Computed values

## trigonal potassium hexafluorotechnetate(IV) (P-3m1)
r2SCAN results
remark: without LO-TO splitting
highest zone-center phonon frequency: 604 cm⁻¹

## double perovskite strontium zinc tungstate (P2_1/c), at a temperature of 300 K
r2SCAN results
lattice thermal conductivity (a): 2.7 W/(m K)
lattice thermal conductivity (b): 2.6 W/(m K)
lattice thermal conductivity (c): 2.7 W/(m K)

## orthorhombic WMg2CaN4 (Pmn2_1)
r2SCAN results
strongest Raman line: 916 cm-1
strongest Raman line percent of area: 39
strongest Raman line efficiency: 230 ×10⁻⁹ per cm per sr
total Raman efficiency: 580 ×10⁻⁹ per cm per sr
mean electronic permittivity: 4.64

## trigonal CoMgTeO6 (P-31c), at a temperature of 600 K
r2SCAN+U results
cubic forces at classical thermal displacements percent of harmonic: 19
four phonon percent of heat carrying phonons scattering: 5
tunnelling percent of conductivity: 12